First-principles data

Ce2TeS in P4/mmm by GGA-PBE → average vF 0.977 10⁵ m/s, maximum spin magnetic moment on a single atom 0.764 μB